Relaxed structures from a DFT study of interstitial Na at the 30° Shockley partial in Ge (Fd-3m)

They can include metastable forms and reference structures, such as a clean host or a free molecule. Learned potentials proposed many of the starting structures, and made any amorphous part.

The defect in the dipole's cell (Ge576Na, charge +1), relaxed in r2SCAN:
577
Lattice="21.4749 -19.7064 0.976 20.3655 19.7064 -0.8394 0 0 16.0607" pbc="T T T"
Ge 12.515 9.419 -0.338
Ge 28.771 10.254 -0.281
Ge 17.225 6.142 -0.163
Ge 26.491 6.963 -0.192
Ge 26.472 9.413 -0.199
Ge 14.855 10.23 -0.215
Ge 14.883 12.7 -0.189
Ge 21.94 2.858 -0.055
Ge 17.278 3.684 -0.095
Ge 24.241 3.686 -0.083
Ge 24.186 6.139 -0.138
Ge 19.546 6.956 -0.135
Ge 19.527 9.414 -0.149
Ge 21.846 10.232 -0.146
Ge 21.854 12.691 -0.114
Ge 17.222 13.511 -0.123
Ge 24.169 13.512 -0.142
Ge 24.206 15.969 -0.075
Ge 17.285 15.972 -0.041
Ge 19.623 16.806 -0.02
Ge 19.744 -0.419 0.085
Ge 15.199 0.403 0.072
Ge 22.043 0.403 0.061
Ge 12.934 -0.431 0.153
Ge 12.97 -2.901 0.286
Ge 26.887 -2.876 0.267
Ge 29.328 -6.952 0.424
Ge 10.748 -6.302 0.46
Ge 31.665 -6.097 0.524
Ge 10.741 -3.896 0.459
Ge 31.667 -3.596 0.466
Ge 8.411 -7.021 0.584
Ge 6.142 -2.896 0.702
Ge 34.048 -2.855 0.891
Ge 6.203 -0.411 0.878
Ge 3.947 0.427 0.977
Ge 41.294 -0.428 1.112
Ge 39.009 0.419 1.177
Ge 4.233 2.885 1.204
Ge 6.603 3.685 1.282
Ge 34.32 -0.418 1.425
Ge 6.648 6.152 1.368
Ge 34.57 3.776 1.501
Ge 34.59 6.215 1.543
Ge 8.998 6.937 1.579
Ge 11.347 10.265 1.64
Ge 13.713 6.134 1.746
Ge 29.955 7.012 1.674
Ge 29.945 9.452 1.694
Ge 9.599 -0.654 1.793
Ge 11.434 2.808 1.753
Ge 32.265 3.011 1.753
Ge 13.754 3.668 1.831
Ge 27.664 6.156 1.802
Ge 16.041 6.956 1.828
Ge 16.031 9.419 1.807
Ge 25.313 10.227 1.818
Ge 25.314 12.677 1.845
Ge 18.457 2.86 1.937
Ge 25.413 2.865 1.923
Ge 20.769 3.679 1.94
Ge 27.705 3.702 1.857
Ge 20.712 6.135 1.882
Ge 23.024 6.955 1.87
Ge 23.002 9.409 1.858
Ge 18.359 10.233 1.855
Ge 18.377 12.694 1.888
Ge 20.703 13.515 1.904
Ge 30.108 -0.392 2.024
Ge 25.55 0.41 2.018
Ge 20.755 15.974 1.98
Ge 23.077 16.805 1.958
Ge 16.286 -0.421 2.133
Ge 23.25 -0.421 2.057
Ge 11.748 0.382 2.133
Ge 18.585 0.406 2.089
Ge 18.766 -16.815 2.195
Ge 21.09 -15.986 2.173
Ge 21.14 -13.527 2.248
Ge 21.066 -3.692 2.208
Ge 16.421 -2.877 2.224
Ge 23.379 -2.875 2.212
Ge 16.532 -12.683 2.308
Ge 23.467 -12.71 2.264
Ge 16.527 -10.234 2.333
Ge 23.481 -10.248 2.296
Ge 18.839 -9.419 2.293
Ge 25.811 -9.435 2.343
Ge 18.813 -6.965 2.279
Ge 25.798 -6.971 2.322
Ge 14.173 -6.165 2.346
Ge 21.126 -6.148 2.268
Ge 14.128 -3.711 2.291
Ge 28.084 -3.685 2.32
Ge 28.128 -6.151 2.404
Ge 9.582 -3.011 2.433
Ge 30.406 -2.824 2.401
Ge 30.493 -10.283 2.51
Ge 11.897 -9.458 2.457
Ge 11.882 -7.019 2.48
Ge 32.268 0.64 2.485
Ge 32.844 -6.954 2.571
Ge 7.255 -6.217 2.611
Ge 7.277 -3.779 2.655
Ge 35.195 -6.178 2.787
Ge 7.578 0.373 2.802
Ge 35.246 -3.712 2.882
Ge 37.613 -2.903 2.952
Ge 2.832 -0.428 2.977
Ge 0.548 0.416 3.039
Ge 37.912 -0.446 3.185
Ge 35.669 0.416 3.326
Ge 7.801 2.821 3.272
Ge 35.706 2.901 3.458
Ge 10.176 6.078 3.624
Ge 33.432 7.016 3.57
Ge 10.173 3.581 3.686
Ge 31.083 3.893 3.711
Ge 31.094 6.3 3.694
Ge 12.511 6.935 3.725
Ge 12.516 9.419 3.679
Ge 28.787 10.239 3.732
Ge 26.502 6.969 3.819
Ge 26.478 9.42 3.814
Ge 14.854 10.234 3.804
Ge 14.878 12.705 3.835
Ge 14.949 2.852 3.883
Ge 28.858 2.893 3.866
Ge 17.271 3.677 3.922
Ge 24.249 3.684 3.929
Ge 17.218 6.137 3.853
Ge 24.197 6.139 3.874
Ge 19.54 6.954 3.881
Ge 19.526 9.413 3.865
Ge 21.845 10.233 3.869
Ge 21.861 12.692 3.898
Ge 17.217 13.513 3.9
Ge 24.179 13.514 3.87
Ge 24.226 15.972 3.935
Ge 28.901 0.424 3.993
Ge 21.947 2.86 3.957
Ge 17.273 15.974 3.986
Ge 19.61 16.805 4.003
Ge 19.792 -0.416 4.086
Ge 26.638 -0.42 4.076
Ge 15.073 0.4 4.12
Ge 22.09 0.406 4.061
Ge 22.221 -16.819 4.173
Ge 17.645 -15.974 4.23
Ge 24.561 -15.989 4.196
Ge 17.593 -3.696 4.232
Ge 24.557 -3.7 4.244
Ge 19.896 -2.871 4.204
Ge 12.766 -0.456 4.231
Ge 17.676 -13.518 4.296
Ge 24.62 -13.528 4.275
Ge 19.992 -12.7 4.267
Ge 26.961 -12.718 4.341
Ge 19.995 -10.242 4.297
Ge 22.315 -9.427 4.3
Ge 15.346 -6.97 4.342
Ge 22.292 -6.969 4.285
Ge 24.614 -6.157 4.313
Ge 17.652 -6.149 4.288
Ge 12.971 -2.904 4.308
Ge 26.872 -2.868 4.284
Ge 13.069 -10.259 4.433
Ge 26.986 -10.248 4.366
Ge 15.369 -9.42 4.351
Ge 29.334 -6.953 4.439
Ge 29.326 -9.437 4.488
Ge 10.7 -6.172 4.484
Ge 31.673 -6.101 4.538
Ge 10.683 -3.71 4.491
Ge 31.687 -3.607 4.476
Ge 8.407 -7.02 4.6
Ge 6.185 -2.926 4.708
Ge 6.4 -0.46 4.824
Ge 34.076 -2.866 4.884
Ge 4.098 0.406 4.941
Ge 32.317 0.639 5.024
Ge 41.239 -0.43 5.176
Ge 4.256 2.875 5.207
Ge 34.459 -0.436 5.283
Ge 38.958 0.415 5.254
Ge 6.617 3.676 5.277
Ge 6.658 6.146 5.372
Ge 34.591 3.787 5.486
Ge 32.294 3.009 5.613
Ge 34.596 6.223 5.553
Ge 9.003 6.935 5.59
Ge 29.948 7.026 5.738
Ge 29.942 9.461 5.737
Ge 11.346 10.265 5.656
Ge 11.403 2.79 5.783
Ge 13.701 6.121 5.766
Ge 27.658 6.162 5.825
Ge 16.034 6.946 5.844
Ge 16.029 9.412 5.822
Ge 25.311 10.225 5.833
Ge 30.244 -0.38 5.928
Ge 18.461 2.861 5.948
Ge 25.405 2.867 5.947
Ge 13.737 3.65 5.851
Ge 27.694 3.709 5.868
Ge 20.714 6.136 5.894
Ge 23.026 6.954 5.88
Ge 23.001 9.408 5.871
Ge 18.359 10.227 5.87
Ge 18.383 12.689 5.9
Ge 25.308 12.673 5.866
Ge 20.708 13.513 5.916
Ge 20.771 3.68 5.952
Ge 20.764 15.972 5.988
Ge 23.089 16.806 5.964
Ge 16.323 -0.422 6.097
Ge 23.219 -0.422 6.104
Ge 18.612 0.408 6.07
Ge 25.507 0.411 6.076
Ge 18.761 -16.817 6.221
Ge 21.085 -15.984 6.197
Ge 21.063 -3.693 6.225
Ge 16.426 -2.878 6.231
Ge 23.373 -2.875 6.229
Ge 21.137 -13.525 6.268
Ge 16.536 -12.679 6.317
Ge 23.463 -12.703 6.283
Ge 16.529 -10.23 6.348
Ge 23.482 -10.242 6.312
Ge 18.84 -9.417 6.31
Ge 18.811 -6.964 6.299
Ge 25.804 -6.964 6.336
Ge 21.124 -6.149 6.286
Ge 14.134 -3.713 6.312
Ge 28.097 -3.669 6.328
Ge 11.574 0.355 6.256
Ge 11.897 -9.461 6.444
Ge 25.813 -9.429 6.361
Ge 11.887 -7.024 6.443
Ge 14.179 -6.167 6.354
Ge 28.137 -6.14 6.414
Ge 30.432 -2.813 6.399
Ge 30.494 -10.285 6.524
Ge 32.84 -6.955 6.591
Ge 7.247 -6.223 6.632
Ge 9.549 -3 6.583
Ge 7.254 -3.787 6.704
Ge 35.185 -6.167 6.811
Ge 35.23 -3.698 6.909
Ge 2.903 -0.426 6.937
Ge 7.391 0.411 6.927
Ge 37.59 -2.892 6.977
Ge 0.618 0.415 7.013
Ge 37.76 -0.423 7.243
Ge 9.529 -0.648 7.257
Ge 7.764 2.844 7.305
Ge 35.465 0.449 7.368
Ge 35.664 2.917 7.476
Ge 10.167 6.081 7.643
Ge 33.433 7.019 7.582
Ge 10.154 3.588 7.707
Ge 31.143 3.723 7.688
Ge 31.136 6.181 7.696
Ge 12.506 6.934 7.742
Ge 12.516 9.418 7.692
Ge 28.769 10.257 7.749
Ge 26.489 6.966 7.837
Ge 26.471 9.415 7.83
Ge 14.855 10.23 7.816
Ge 14.884 12.7 7.842
Ge 29.048 0.448 7.937
Ge 14.964 2.851 7.895
Ge 28.861 2.897 7.868
Ge 17.279 3.684 7.935
Ge 24.237 3.687 7.945
Ge 17.225 6.142 7.868
Ge 24.185 6.14 7.892
Ge 19.547 6.956 7.895
Ge 19.527 9.414 7.882
Ge 21.846 10.232 7.885
Ge 21.855 12.69 7.917
Ge 17.223 13.512 7.908
Ge 24.169 13.512 7.888
Ge 21.937 2.858 7.974
Ge 17.284 15.973 7.988
Ge 24.206 15.969 7.956
Ge 19.623 16.805 8.011
Ge 19.742 -0.419 8.114
Ge 26.747 -0.416 8.055
Ge 15.2 0.403 8.102
Ge 22.039 0.403 8.088
Ge 22.238 -16.819 8.181
Ge 17.621 -15.98 8.248
Ge 24.576 -15.991 8.2
Ge 17.585 -3.693 8.249
Ge 19.887 -2.873 8.22
Ge 12.935 -0.43 8.183
Ge 17.665 -13.521 8.312
Ge 24.628 -13.53 8.283
Ge 19.984 -12.703 8.284
Ge 19.995 -10.244 8.312
Ge 22.316 -9.426 8.316
Ge 22.297 -6.967 8.299
Ge 24.62 -6.152 8.326
Ge 17.64 -6.149 8.305
Ge 24.562 -3.693 8.256
Ge 12.97 -2.901 8.317
Ge 26.884 -2.868 8.294
Ge 26.968 -12.726 8.351
Ge 26.988 -10.254 8.379
Ge 13.052 -10.24 8.449
Ge 15.363 -9.425 8.366
Ge 15.334 -6.975 8.36
Ge 29.325 -9.438 8.501
Ge 29.328 -6.954 8.454
Ge 10.748 -6.301 8.49
Ge 10.741 -3.895 8.49
Ge 31.669 -3.602 8.493
Ge 8.41 -7.019 8.614
Ge 31.664 -6.099 8.556
Ge 6.142 -2.897 8.733
Ge 34.04 -2.845 8.911
Ge 6.204 -0.411 8.91
Ge 3.948 0.426 9.009
Ge 41.298 -0.429 9.146
Ge 39.016 0.416 9.208
Ge 4.234 2.884 9.235
Ge 6.603 3.685 9.313
Ge 34.281 -0.398 9.375
Ge 6.648 6.152 9.399
Ge 34.569 3.775 9.523
Ge 34.588 6.214 9.569
Ge 8.998 6.936 9.61
Ge 32.259 3.02 9.731
Ge 29.951 7.021 9.7
Ge 29.942 9.458 9.725
Ge 11.347 10.263 9.67
Ge 9.6 -0.654 9.824
Ge 11.435 2.808 9.783
Ge 13.713 6.134 9.777
Ge 27.662 6.162 9.831
Ge 16.031 9.419 9.838
Ge 25.313 10.228 9.849
Ge 13.755 3.668 9.862
Ge 27.697 3.709 9.879
Ge 20.712 6.135 9.913
Ge 16.041 6.955 9.859
Ge 23.025 6.955 9.901
Ge 23.003 9.409 9.889
Ge 18.36 10.233 9.886
Ge 18.378 12.694 9.918
Ge 25.314 12.677 9.876
Ge 20.703 13.515 9.935
Ge 30.078 -0.408 10.018
Ge 25.535 0.41 10.039
Ge 18.457 2.86 9.968
Ge 25.408 2.866 9.952
Ge 20.769 3.679 9.971
Ge 20.755 15.973 10.01
Ge 23.077 16.805 9.989
Ge 23.24 -0.421 10.086
Ge 18.586 0.406 10.121
Ge 18.77 -16.817 10.225
Ge 21.091 -15.986 10.204
Ge 21.065 -3.693 10.238
Ge 23.377 -2.875 10.241
Ge 16.286 -0.421 10.164
Ge 11.749 0.381 10.163
Ge 21.141 -13.527 10.278
Ge 16.53 -12.683 10.336
Ge 23.467 -12.71 10.294
Ge 23.481 -10.248 10.326
Ge 18.838 -9.419 10.323
Ge 18.813 -6.965 10.309
Ge 21.125 -6.148 10.297
Ge 14.129 -3.71 10.322
Ge 28.079 -3.687 10.345
Ge 16.421 -2.876 10.255
Ge 32.23 0.646 10.286
Ge 16.527 -10.234 10.362
Ge 25.81 -9.436 10.373
Ge 25.796 -6.973 10.352
Ge 14.173 -6.164 10.377
Ge 28.126 -6.153 10.432
Ge 30.401 -2.831 10.422
Ge 30.493 -10.284 10.54
Ge 11.896 -9.457 10.487
Ge 11.882 -7.019 10.511
Ge 9.582 -3.011 10.464
Ge 32.845 -6.958 10.599
Ge 7.255 -6.218 10.643
Ge 7.277 -3.779 10.687
Ge 35.193 -6.172 10.814
Ge 7.579 0.373 10.833
Ge 35.241 -3.704 10.901
Ge 37.609 -2.901 10.979
Ge 2.832 -0.429 11.01
Ge 0.549 0.415 11.072
Ge 37.893 -0.443 11.205
Ge 35.638 0.405 11.308
Ge 7.801 2.821 11.302
Ge 35.703 2.89 11.476
Ge 33.432 7.015 11.596
Ge 10.173 3.581 11.716
Ge 31.08 3.897 11.697
Ge 10.177 6.078 11.654
Ge 31.092 6.304 11.716
Ge 12.516 9.419 11.709
Ge 12.511 6.935 11.756
Ge 26.477 9.42 11.846
Ge 14.853 10.236 11.833
Ge 28.788 10.239 11.765
Ge 14.949 2.852 11.914
Ge 28.854 2.902 11.883
Ge 17.218 6.137 11.884
Ge 24.197 6.139 11.906
Ge 19.54 6.954 11.912
Ge 26.502 6.97 11.85
Ge 19.526 9.413 11.896
Ge 21.845 10.233 11.9
Ge 14.876 12.708 11.862
Ge 21.861 12.692 11.929
Ge 17.216 13.513 11.929
Ge 24.179 13.513 11.901
Ge 28.872 0.433 11.974
Ge 21.947 2.86 11.989
Ge 17.271 3.677 11.953
Ge 24.249 3.684 11.96
Ge 17.271 15.974 12.011
Ge 24.226 15.972 11.966
Ge 19.608 16.805 12.033
Ge 19.793 -0.416 12.118
Ge 26.62 -0.423 12.096
Ge 22.09 0.406 12.094
Ge 22.221 -16.819 12.203
Ge 24.561 -15.989 12.227
Ge 19.896 -2.871 12.234
Ge 15.074 0.4 12.151
Ge 17.64 -15.978 12.255
Ge 17.674 -13.521 12.323
Ge 24.62 -13.528 12.305
Ge 19.99 -12.702 12.296
Ge 19.994 -10.243 12.327
Ge 22.314 -9.428 12.33
Ge 22.291 -6.97 12.315
Ge 24.613 -6.159 12.342
Ge 17.651 -6.149 12.318
Ge 17.593 -3.696 12.262
Ge 24.554 -3.701 12.273
Ge 12.971 -2.904 12.339
Ge 26.869 -2.87 12.31
Ge 12.767 -0.456 12.262
Ge 26.96 -12.718 12.372
Ge 26.985 -10.249 12.396
Ge 15.369 -9.42 12.38
Ge 15.346 -6.97 12.372
Ge 13.069 -10.26 12.462
Ge 29.325 -9.438 12.517
Ge 29.332 -6.955 12.467
Ge 10.7 -6.172 12.515
Ge 10.683 -3.71 12.522
Ge 31.687 -3.613 12.497
Ge 8.407 -7.02 12.633
Ge 31.672 -6.106 12.565
Ge 6.185 -2.926 12.739
Ge 32.287 0.635 12.824
Ge 34.073 -2.864 12.908
Ge 6.401 -0.46 12.855
Ge 4.099 0.406 12.973
Ge 41.228 -0.429 13.205
Ge 4.256 2.875 13.238
Ge 34.43 -0.425 13.279
Ge 38.942 0.416 13.274
Ge 6.617 3.676 13.308
Ge 6.658 6.147 13.403
Ge 34.591 3.778 13.504
Ge 32.287 3.003 13.589
Ge 34.595 6.216 13.577
Ge 9.003 6.935 13.62
Ge 11.346 10.266 13.687
Ge 11.403 2.79 13.813
Ge 13.701 6.121 13.797
Ge 29.951 7.017 13.766
Ge 29.944 9.455 13.769
Ge 30.211 -0.397 13.879
Ge 13.737 3.65 13.882
Ge 27.698 3.708 13.895
Ge 20.715 6.136 13.925
Ge 27.658 6.161 13.856
Ge 16.034 6.947 13.874
Ge 23.026 6.954 13.912
Ge 16.028 9.413 13.851
Ge 23.001 9.408 13.902
Ge 18.359 10.228 13.9
Ge 25.311 10.224 13.865
Ge 18.382 12.689 13.93
Ge 25.308 12.673 13.897
Ge 20.707 13.513 13.946
Ge 18.462 2.861 13.98
Ge 25.408 2.867 13.978
Ge 20.772 3.68 13.984
Ge 20.763 15.972 14.017
Ge 23.087 16.806 13.994
Ge 16.324 -0.423 14.129
Ge 23.223 -0.422 14.137
Ge 18.613 0.407 14.103
Ge 25.513 0.412 14.108
Ge 18.755 -16.817 14.248
Ge 21.081 -15.985 14.227
Ge 21.134 -13.526 14.297
Ge 16.535 -12.681 14.345
Ge 23.461 -12.704 14.313
Ge 23.48 -10.243 14.342
Ge 18.839 -9.418 14.34
Ge 18.811 -6.965 14.329
Ge 21.124 -6.149 14.316
Ge 14.135 -3.714 14.343
Ge 21.063 -3.693 14.256
Ge 16.426 -2.878 14.261
Ge 23.374 -2.876 14.26
Ge 11.574 0.355 14.286
Ge 16.527 -10.232 14.377
Ge 25.812 -9.431 14.391
Ge 25.802 -6.965 14.366
Ge 14.179 -6.167 14.385
Ge 28.136 -6.144 14.443
Ge 28.091 -3.673 14.355
Ge 30.427 -2.822 14.416
Ge 11.898 -9.462 14.474
Ge 11.887 -7.025 14.473
Ge 30.494 -10.285 14.554
Ge 32.839 -6.954 14.62
Ge 9.549 -3 14.613
Ge 7.247 -6.223 14.664
Ge 7.254 -3.787 14.735
Ge 35.184 -6.166 14.84
Ge 35.228 -3.694 14.935
Ge 37.589 -2.898 15.006
Ge 2.899 -0.426 14.966
Ge 0.613 0.416 15.04
Ge 7.392 0.411 14.957
Ge 9.529 -0.648 15.288
Ge 37.756 -0.431 15.269
Ge 7.765 2.844 15.336
Ge 35.455 0.442 15.401
Ge 35.658 2.918 15.506
Ge 33.443 7.017 15.611
Na 32.276 0.719 15.685
Ge 10.154 3.588 15.738
Ge 31.151 3.715 15.723
Ge 10.167 6.082 15.674
Ge 31.148 6.181 15.728
Ge 12.506 6.935 15.772
Ge 14.964 2.851 15.926
Ge 28.862 2.892 15.898
Ge 29.058 0.438 15.965
Ge 26.751 -0.426 16.089
Ge 22.236 -16.818 16.211
Ge 24.575 -15.991 16.23
Ge 17.62 -15.98 16.278
Ge 17.663 -13.521 16.342
Ge 24.627 -13.529 16.313
Ge 19.983 -12.704 16.314
Ge 19.994 -10.245 16.343
Ge 22.315 -9.427 16.346
Ge 22.297 -6.968 16.33
Ge 17.641 -6.149 16.335
Ge 17.585 -3.694 16.28
Ge 24.562 -3.694 16.287
Ge 19.888 -2.873 16.251
Ge 26.968 -12.725 16.381
Ge 26.988 -10.253 16.409
Ge 15.364 -9.426 16.397
Ge 15.335 -6.976 16.39
Ge 24.621 -6.154 16.357
Ge 13.053 -10.241 16.479
Ge 29.326 -9.437 16.532
